{"compound": "ZnAu2RhBa8", "space_group": "P2/m", "method": "DFT (r2SCAN)", "states at Fermi level with spin-orbit coupling [per eV per atom]": 0.67}
{"compound": "Ba8PdPt2In", "space_group": "P2/m", "method": "DFT (r2SCAN)", "width of hyperbolic range [eV]": 0.00, "mean interband ε2 from 800 to 2500 nm": 23}
{"compound": "SnMnCs2Te4", "space_group": "Fddd", "method": "r²SCAN+rVV10", "bulk modulus [GPa]": 14}
{"compound": "NiCoSc2", "space_group": "Fm-3m", "method": "DFT (r2SCAN)", "mean Bader charge (Sc) [e]": 1.47, "mean Bader charge (Co) [e]": -1.38, "mean Bader charge (Ni) [e]": -1.56}
{"compound": "Y3ONSe2", "space_group": "C2/m", "method": "DFT (r2SCAN)", "electrons per atom (filled shells, Y 4d)": 1.6, "band centre from the valence band top (filled shells, Y 4d) [eV]": -2.43, "electrons per atom (filled shells, O 2p)": 4.9, "band centre from the valence band top (filled shells, O 2p) [eV]": -3.05, "electrons per atom (filled shells, N 2p)": 4.1, "band centre from the valence band top (filled shells, N 2p) [eV]": -1.12}
{"compound": "Ga4Sc2La3", "space_group": "C2/m", "method": "DFT (r2SCAN)", "nearest neighbours (Ga–Ga) [Å]": 2.66, "nearest neighbours (Sc–Ga) [Å]": 2.74, "nearest neighbours (La–Ga) [Å]": 3.19}
{"compound": "BaLa4Se5", "space_group": "C2/m", "method": "r²SCAN+rVV10", "band centre from the Fermi level (filled shells, Se 4p) [eV]": -4.28}
{"compound": "Ca3SiN3F", "space_group": "C2/c", "method": "DFT (r2SCAN)", "distance to the next valence band [eV]": 0.00}
{"compound": "SnAg2Pd3", "space_group": "Cmmm", "method": "DFT (r2SCAN)", "elastic constant (C11) [GPa]": 181, "elastic constant (C12) [GPa]": 94.6, "elastic constant (C13) [GPa]": 118, "elastic constant (C22) [GPa]": 178, "elastic constant (C23) [GPa]": 133, "elastic constant (C33) [GPa]": 176}
{"compound": "IrNd3O7", "space_group": "P2_1/c", "system": "Ir-193 Mossbauer data", "method": "DFT (r2SCAN)", "mean isomer shift against Ir metal [mm/s]": -0.14}
{"compound": "PtPd5Fe4", "space_group": "P4/mmm", "method": "DFT (r2SCAN)", "sizes of spin moments (with spin-orbit coupling, Fe) [μB]": 3.29, "sizes of spin moments (with spin-orbit coupling, Pd) [μB]": 0.36, "net spin moment (with spin-orbit coupling) [μB per formula unit]": 14.51}
{"compound": "V2Bi4O11", "space_group": "Cm", "method": "r²SCAN shifted to the HSE06 gap with spin–orbit coupling", "refractive index at long wavelengths": 2.28, "electronic permittivity": 5.21, "refractive index at 589 nm": 2.38, "birefringence at long wavelengths": 0.024, "birefringence at 589 nm": 0.019, "Abbe number": 17, "experiment": "Bi2VO5.5 (alloy): refractive index = 2.42 (visible range, exact wavelength not stated; sol-gel film annealed at 650 C, spectroscopic ellipsometry)"}
{"compound": "PdNi2Mn", "space_group": "P4/mmm", "method": "r²SCAN with spin–orbit coupling", "magnetic anisotropy constant [MJ/m³]": -0.35, "magnetic anisotropy energy [meV per magnetic atom]": -0.036, "spin magnetisation [T]": 1.28}
{"compound": "VWIr2", "space_group": "Cmmm", "method": "DFT (r2SCAN)", "nearest neighbours (V–Ir) [Å]": 2.72, "nearest neighbours (W–Ir) [Å]": 2.72}
{"compound": "Pt3RuNi4", "space_group": "C2/m", "method": "DFT (r2SCAN)", "site moments (Ru) [μB]": 1.59}
{"compound": "InH3Br6", "space_group": "R-3", "method": "r²SCAN+rVV10", "nearest neighbours (H–Br) [Å]": 1.69, "nearest neighbours (In–Br) [Å]": 2.69}
{"compound": "LaGa4Al", "space_group": "Cmcm", "method": "DFT (r2SCAN)", "reflectance (450 nm) [%]": 67, "reflectance (550 nm) [%]": 72, "reflectance (633 nm) [%]": 74, "reflectance (650 nm) [%]": 75}
{"compound": "Al4RhMg", "space_group": "Pmma", "method": "DFT (r2SCAN)", "elastic constant (C11) [GPa]": 176, "elastic constant (C12) [GPa]": 63.4, "elastic constant (C13) [GPa]": 47.5, "elastic constant (C22) [GPa]": 135, "elastic constant (C23) [GPa]": 74.4, "elastic constant (C33) [GPa]": 167}
{"compound": "V8Ni2O15", "space_group": "C2/c", "method": "r²SCAN+U", "formation energy [eV per atom]": -2.29}
{"compound": "C17H18N2O2", "space_group": "P-1", "method": "r²SCAN+rVV10", "volume [Å³ per atom]": 8.8}
{"compound": "PtGdSi", "space_group": "I4_1md", "method": "DFT (r2SCAN)", "nearest neighbours (Pt–Si) [Å]": 2.38, "nearest neighbours (Gd–Pt) [Å]": 3.13}
{"compound": "Zn4TiY", "space_group": "F-43m", "method": "DFT (r2SCAN)", "permittivity at 633 nm (ε1)": -1.7, "permittivity at 633 nm (ε2)": 12}
{"compound": "SiO2", "space_group": "Fd-3m", "method": "DFT (r2SCAN)", "electrons per atom (filled shells, Si 3p)": 0.9, "band centre from the valence band top (filled shells, Si 3p) [eV]": -4.82, "electrons per atom (filled shells, O 2p)": 5.2, "band centre from the valence band top (filled shells, O 2p) [eV]": -2.90}
{"compound": "Mo2Na2O7", "space_group": "P-1", "method": "r²SCAN with spin–orbit coupling", "valence spin splitting [meV]": 0.00, "valence spin splitting coefficient α [eV Å]": 0.00, "conduction spin splitting [meV]": 0.00, "conduction spin splitting coefficient α [eV Å]": 0.00}
{"compound": "GaZn3Pt4La2", "space_group": "P-4m2", "method": "DFT (r2SCAN)", "reflectance (450 nm) [%]": 49, "reflectance (550 nm) [%]": 46, "reflectance (633 nm) [%]": 59, "reflectance (650 nm) [%]": 59}
{"compound": "IrY2Ge2", "space_group": "P4/mbm", "method": "DFT (r2SCAN)", "states at the Fermi level per eV per atom of its element (Y 4d)": 0.69, "states at the Fermi level per eV per atom of its element (Ir 5d)": 0.39, "states at the Fermi level per eV per atom of its element (Ge 4s)": 0.012, "states at the Fermi level per eV per atom of its element (Ge 4p)": 0.13}
{"compound": "ZrSc3", "space_group": "Imm2", "method": "DFT (r2SCAN)", "permittivity at 633 nm (ε1)": 1.4, "permittivity at 633 nm (ε2)": 24}
{"compound": "Li2Pb3PaS6", "space_group": "C2/m", "method": "DFT (r2SCAN)", "volume [Å³ per atom]": 24.0}
{"compound": "K2PtH4", "space_group": "P42/mnm", "method": "DFT (r2SCAN)", "calculated band gap [eV]": 3.62}
{"compound": "InAu2", "space_group": "Cmc2_1", "method": "DFT (r2SCAN)", "absorption of a small sphere in water (400 to 700 nm) [μm²/μm³]": 12, "absorption of a small sphere in water (700 to 1350 nm) [μm²/μm³]": 2.5}
{"compound": "Ta2ScYGe2", "space_group": "P4mm", "method": "DFT (r2SCAN)", "magnetisation [T]": 0.12, "spin polarisation at Fermi level [%]": 33}
{"compound": "SnK", "space_group": "I4_1/acd", "method": "DFT (r2SCAN)", "nearest neighbours (Sn–Sn) [Å]": 2.96, "nearest neighbours (K–Sn) [Å]": 3.70}